According to transition-state theory on r2SCAN+rVV10, a single cobalt adatom at a close-packed step of Au(100) (remark: this method missed its lab check on barriers) has a per-path rate constant for adatom hopping on the terrace at 25 °C of 0.0017 s⁻¹, a per-path rate constant for adatom hopping on the terrace at 100 °C of 2.1 s⁻¹, a per-path rate constant for adatom hopping on the terrace at 250 °C of 7200 s⁻¹ and a per-path rate constant for adatom hopping on the terrace at 400 °C of 660000 s⁻¹.